Calculated properties

crystal  system  functional  remark  energy change on reactant adsorption (adsorbed minus separated) [eV]
OH-terminated α-cristobalite SiO2(101) with 4.9 OH nm⁻² as single silanols  reaction O-GaMe2* + AcOH → O-GaMe(OAc)* + CH4 (co-reactant's ligand exchange; following O-H* + GaMe3 → O-GaMe2* + CH4; the grafted Ga is bonded to one O and one OH of the surface), 1.63 nm² surface cell  HSE06-D3(BJ)//r2SCAN+rVV10 with a CCSD(T) cluster correction  not checked against measurements; includes a rearrangement of the surface  -0.96